Calculated properties

hybrid DFT (HSE06) run on Zr3Nb2Sn3 (P63/mcm), neutral V_Sn defect, periodic cell with 32 atoms finished: average DOS within approximately ±0.4 eV of the Fermi level = 0.520 states/eV per atom
DFT (r2SCAN) run on CaLa2Te3 (P-3m1), (10-10) surface, 11.7 Å film finished: surface energy = 0.98 J/m^2
DFT (PBEsol) run on Cd4Hg2SSe5 (R3), Al_Hg defect (site 1 of 2), 1 out of 4 finished: energy of substitution = -0.72 eV
PET-OMat-S (machine-learned potential) run on NiAgCu2 (I4/mmm), neutral Cu_Ag defect, relative to the pure elements, supercell of 32 atoms finished: E_form = -0.32 eV
DFT (PBEsol) run on VRh (P4/mmm), Co substituting for Rh, 1 in 16 finished: average DOS within approximately ±0.4 eV of the Fermi level = 1.082 states/eV per atom
PBEsol0 run on Mn3PtS8 (R-3m), neutral V_S defect (next to 2 Mn and 1 Pt), periodic cell with 24 atoms finished: total spin magnetic moment of the cell = 18 μB, maximum local spin moment = 3.745 μB
rMS-RPBEl run on NiPS (Pca21), neutral V_S defect, relative to the pure elements, supercell of 24 atoms (remark: doubtful: it includes the strain energy of another functional's geometry) finished: E_form = 1.52 eV
DFT (LDA) run on (11-20)-oriented SrAs surface (P-6m2), 14.4-Å-thick slab (remark: doubtful) finished: average DOS within approximately ±0.2 eV of the Fermi level = 0.258 states/eV per atom
PBEsol+D3(BJ) run on Mg2Cd8S6Te3Se (Pm) (remark: doubtful: it includes the strain energy of another functional's geometry) finished: ΔE_mix vs. R3m MgCd4S3Se2 and R3m MgCd4S3Te2 = 5.666 meV/atom
optB88-vdW run on Nb2Se3, 2D sheet (remark: doubtful) finished: work function = 5.34 eV
HLE17 run on InSb3SeSTe4 (Pm) finished: electron effective mass m* = 0.46 m₀
r2SCAN+rVV10 run on CoPt6Ni5 (P4/mmm), neutral Pt-on-Ni antisite (site 2 of 3), 48-atom cell finished: average DOS within approximately ±0.4 eV of the Fermi level = 0.958 states/eV per atom, spin polarisation in the vicinity of the Fermi level = -57.96 %, total spin magnetic moment of the cell = 35.35 μB, maximum local spin moment = 2.214 μB